Computed values

| Formula | Case | Functional | Remark | Shortest bond from adsorbate Ru to surface Al [Å] | Shortest bond from adsorbate Ru to surface Ru [Å] | Shortest bond from adsorbate F to surface Al [Å] | Longest Ru-F bond length within the adsorbate [Å] |
|---|---|---|---|---|---|---|---|
| RuF5 on Al-terminated RuAl(100) with 5.6 preadsorbed CH3 per nm² | 1.07 nm² cell | rev-vdW-DF2 | the layer rearranges into a higher form than its reference, and a lower one may exist | 2.69 | 3.04 | 1.77 | 2.11 |